Computed values

A (001) slab of Ba₂O₃PtSc (space group P4/nmm, no. 129) was studied in r²SCAN, where its work function φ equals 1.64 eV.
Within r²SCAN, Al₂₃Ge₆MoO₄₈ (space group Pm, no. 6) is found to have a V/N of 10.0 Å³/atom.